cubic ZnV2N4 (Fd-3m)
functional: GGA-PBEsol
volume per atom: 10 Å3/atom

rhombohedral Al5N4 (R-3m)
functional: rVV10
volume per atom: 9 Å3/atom

rhombohedral Cs3K2AuSb2 (R-3m)
functional: GGA-PBEsol
VRH shear modulus G: 8.57 GPa
Young's modulus (Voigt–Reuss–Hill average): 21.90 GPa
elastic stiffness coefficient c11: 31.49 GPa
elastic stiffness coefficient c12: 11.33 GPa
elastic stiffness coefficient c13: 5.24 GPa

ScRhPtPd (Pmmm)
functional: r2SCAN meta-GGA
total EPC strength λ: 0.410
electron mean free path at 300 K: 5.304 nm